{"formula": "cubic strontium titanium trioxide", "sg": "No. 221", "case": "Ag_Ti", "xc": "DD-RSH-CAM", "distance from the Ag atom to its nearest neighbour, O (charge +1) [Å]": 1.95, "displacement of the Ag atom from the lattice site (charge +1) [Å]": 0.00, "distance from the Ag atom to its nearest neighbour, O (charge -1) [Å]": 2.07, "displacement of the Ag atom from the lattice site (charge -1) [Å]": 0.00, "distance from the Ag atom to its nearest neighbour, O (charge -2) [Å]": 2.10, "displacement of the Ag atom from the lattice site (charge -2) [Å]": 0.00}
{"formula": "ordered Hf0.5Zr0.5O2", "sg": "No. 4", "case": "Ag_i, an ordered alloy", "xc": "DD-RSH-CAM", "distance from the Ag atom to its nearest neighbour, O (charge +3) [Å]": 1.92, "distance from the Ag atom to its nearest neighbour, O (charge +2) [Å]": 2.00, "distance from the Ag atom to its nearest neighbour, O (charge +1) [Å]": 2.11, "distance from the Ag atom to its nearest neighbour, O (charge -1) [Å]": 2.31}